low-density a-SiO2, one HF molecule, at the bottleneck of one simulation cell, within a ring of 11 Si and 11 O, centered 2.77 Å from the nearest atom of the unperturbed glass, shortest contact H···O 1.93 Å
functional: rev-vdW-DF2 on r²SCAN+rVV10 geometries
remark: not checked against measurements; the glass is a bond-switching model; one of the path's saddles is unconfirmed, so the barrier may be too low; a lower path may be missing
ETS − E_gas for permeation (TS: highest point of the easiest path through the glass, gas: free-gas reference state): -0.18 eV
diffusion energy barrier ΔE_diff (top of the easiest pathway through the glass, with the lowest-energy site as zero): 0.27 eV

low-k organosilicate glass (SiCOH) with a 2:3 CH3:Si ratio (Si27C18O45H54 supercell), one H2 molecule
functional: PBE0-D3(BJ) on r²SCAN+rVV10 geometries
remark: not checked against measurements; the glass is a bond-switching model; in some cells the top is approximate, as no saddle converged
median permeation activation energy EP (5 cells, maximum along the most favorable pathway through the glass, measured from the free gas): 0.03 eV
median of ETS − E_min for diffusion over 5 cells (TS: highest point of the easiest path through the glass, min: lowest-energy site): 0.17 eV